SnGeO4 [Cmmm], neutral tin on the germanium site (Sn_{Ge}), 24-atom cell, from the pure elements by PBEsol -> formation energy 0.10 eV
ZrMo2O8 [P-3m1], sheet, 2 layers by LDA -> electron band mass 0.58 m_e
Sc-Cu compound ScCu2 [I4/mmm], platinum incorporated on the copper sublattice (Pt_{Cu}), 1 in 18 by PBE -> lattice parameter along the a axis 3.322 Å, c-axis length 8.405 Å, mean dopant-site bond length (CN = 10) 2.764 Å, ΔV/V (per-atom volumes) 0.877 %
(0001)-oriented A-Gd2O3 surface, 11.7 Å film by MACE-MPA-0+D3(BJ) (machine-learned potential) -> surface energy 1.15 J/m²
SnPbS2 [P4/mmm], (110) surface, 11.7 Å film by PBE -> IP 4.17 eV
tin sulfide (SnS2) [I-42d], (110) surface plane, 9.7 Å film by PBEsol -> IP 6.46 eV [observed: SnS2 (P-3m1): ionisation energy 6.44 eV (single crystal, 300 K, slight surface contamination, possible band bending, XPS)]
(11-20)-oriented Sn2SiGe3 surface [P3m1], 8.5 Å film, hydrogen-capped by PBE -> z_max − z_min of the non-H nuclei in the slab 6.552 Å, shortest distance between non-H atoms 2.438 Å
CsH2PO4 [P21/m], neutral cesium-site vacancy (V_{Cs}), 32-atom cell by MS2 -> net spin magnetization integrated over the cell 1 μB, highest spin magnetic moment among all atomic sites 0.169 μB
Mn-Ni compound MnNi3, slab model of the (111) surface, about 8 Å thick, with Pt for the outermost Ni by WC -> work function Φ 5.52 eV
wurtzite ZnSe by PBE+D3(BJ) -> enthalpy of formation -0.58 eV atom⁻¹ [observed: ZnSe (α, F-43m): formation enthalpy -0.8525 eV/atom (298.15 K, vapour pressure)]
Si2GeC [P-4m2] by GFN1-xTB (tight binding) -> DOS within ~0.4 eV of E_F 0.111 states/eV per atom, highest zone-center phonon frequency of the computed cell 490.4 1/cm
w-BN [P63mc], (10-10) surface, 11.0 Å film by PBEsol (remark: doubtful: it includes the strain energy of another functional's geometry) -> surface energy 2.50 J/m²
Gd-Tl compound GdTl3 [Pm-3m], (111) surface plane, 5.5 Å film by PBE -> surface energy 0.54 J/m²
GeSi6 [P1] by PBEsol -> calculated largest eigenvalue gap in the neighborhood of the Fermi level 0.463 eV, calculated energy of the lowest unoccupied state relative to the highest occupied state 0.463 eV
(100)-oriented PbGeSSe surface [Pmn21], 8.0 Å film by MS2 -> IP 4.78 eV
Pd2LiBi [P4/mmm] by PBEsol (remark: without LO-TO splitting) -> highest-frequency Γ mode without LO–TO splitting 379 1/cm